Relaxed structures from a DFT study of the reaction Rh(CH2CHCH2)(CO)2* → Rh(CH2CHCH2)(CO)* + CO* on Si-terminated MnP-type RhSi(011) (axes b < a < c) precovered with 3.8 N(CH3)2 per nm²

They can include metastable forms and reference structures, such as a clean host or a free molecule. Learned potentials proposed many of the starting structures, and made any amorphous part.

A slab (C12H36N6Rh48Si48), relaxed in rev-vdW-DF2 with the first 48 atoms held:
150
Lattice="13.2151 0 0 -5.5688 11.9845 0 0 0 25" pbc="T T F"
Si 12.645 1.027 6
Si 5.431 1.414 6
Si 7.949 4.023 6
Si 0.735 4.41 6
Si 3.253 7.019 6
Si 9.255 7.406 6
Si -1.443 10.016 6
Si 4.559 10.403 6
Rh 10.353 0.718 6.726
Rh 1.421 2.201 6.726
Rh 5.657 3.714 6.726
Rh 9.94 5.197 6.726
Rh 0.961 6.71 6.726
Rh 5.244 8.194 6.726
Rh -3.735 9.707 6.726
Rh 0.548 11.19 6.726
Rh 3.475 0.243 6.992
Rh 7.711 1.756 6.992
Rh -1.221 3.239 6.992
Rh 3.015 4.752 6.992
Rh 7.298 6.235 6.992
Rh -1.681 7.748 6.992
Rh 2.602 9.231 6.992
Rh 6.838 10.744 6.992
Si 3.701 2.543 7.718
Si 9.702 2.93 7.718
Si -0.995 5.539 7.718
Si 5.006 5.926 7.718
Si 7.524 8.535 7.718
Si 0.31 8.922 7.718
Si 2.828 11.531 7.718
Si -4.386 11.918 7.718
Si 0.161 2.173 8.795
Si 6.162 2.559 8.795
Si 8.68 5.169 8.795
Si 1.466 5.556 8.795
Si 3.984 8.165 8.795
Si -3.23 8.552 8.795
Si -0.712 11.161 8.795
Si 5.289 11.548 8.795
Rh 6.848 0.35 9.521
Rh 11.084 1.863 9.521
Rh 2.152 3.346 9.521
Rh 6.388 4.859 9.521
Rh -2.544 6.343 9.521
Rh 1.692 7.856 9.521
Rh 5.975 9.339 9.521
Rh -3.004 10.852 9.521
Rh 4.238 1.395 9.714
Rh 8.435 2.932 9.71
Rh -0.464 4.392 9.724
Rh 3.738 5.931 9.722
Rh 8.058 7.381 9.718
Rh -0.963 8.918 9.723
Rh 3.365 10.378 9.709
Rh 7.56 11.911 9.71
Si 9.117 0.705 10.457
Si 1.931 1.075 10.455
Si 4.427 3.725 10.46
Si 10.453 4.092 10.467
Si -0.284 6.715 10.501
Si 5.772 7.069 10.495
Si 8.239 9.698 10.463
Si 1.076 10.056 10.454
Si 5.647 0.396 11.701
Si 11.692 0.769 11.673
Si 0.901 3.437 11.68
Si 6.936 3.82 11.702
Si 9.475 6.409 11.714
Si 2.251 6.798 11.722
Si 4.784 9.4 11.717
Si -2.434 9.763 11.706
Rh 3.311 0.137 12.171
Rh 7.695 1.573 12.172
Rh -1.415 3.141 12.204
Rh 3.005 4.55 12.202
Rh 2.443 9.153 12.181
Rh 6.84 10.548 12.189
Rh 7.123 6.176 12.252
Rh -1.67 7.552 12.264
Rh 4.998 2.581 12.402
Rh 9.187 4.132 12.424
Rh 4.511 7.12 12.444
Rh 8.818 8.605 12.427
Rh -0.165 10.108 12.409
Rh 0.711 1.122 12.454
Rh 0.291 5.6 12.455
Rh 4.109 11.594 12.451
Si 9.898 1.927 13.028
Si 2.717 2.306 13.023
Si 5.21 4.936 13.269
Si -1.992 5.306 13.284
Si 0.557 7.949 13.321
Si 6.541 8.332 13.321
Si -4.19 10.896 13.292
Si 1.825 11.274 13.286
H 2.833 8.757 14.811
H 7.38 4.076 14.899
H 9.364 6.717 14.932
H -3.093 8.871 14.917
H 6.258 10.696 14.854
H -0.473 11.003 14.879
N 5.322 4.516 14.965
N -2.387 5.205 14.988
N 0.932 7.872 15.023
N 6.362 8.6 15.036
N -3.791 10.849 14.989
N 1.554 11.564 14.983
H 1.311 0.893 15.297
H -1.12 3.549 15.263
H 3.267 4.837 15.279
H 9.081 0.248 15.351
H 6.441 6.562 15.518
H -0.879 6.947 15.534
C 6.52 3.977 15.58
C 2.222 8.245 15.572
C 6.128 9.909 15.615
C 0.267 11.349 15.619
C 9.854 6.047 15.654
C -3.331 9.649 15.659
H 6.399 2.901 15.817
C -1.844 4.155 15.828
C 4.146 4.441 15.81
C 1.648 0.011 15.865
C 8.142 0.059 15.893
H 2.78 7.349 15.913
C 0.058 7.262 16.005
C 6.298 7.53 16.01
H 5.098 9.984 16.018
H 5.456 0.306 16.066
H 3.924 3.395 16.106
H 9.069 5.43 16.13
H 10.57 3.482 16.197
H -2.415 9.858 16.245
H 2.615 0.256 16.348
H 7.829 0.999 16.388
H -2.896 6.665 16.45
H 2.099 8.918 16.444
H -4.094 9.246 16.356
H 6.831 10.102 16.449
H 0.335 10.592 16.426
H 6.755 4.506 16.525
H 0.533 6.371 16.464
H 5.317 7.514 16.527
H -1.33 4.582 16.712
H 4.293 5.03 16.737
H 2.782 11.299 16.686
H -4.661 11.806 16.666
H 7.08 7.66 16.785
H -0.171 7.974 16.822
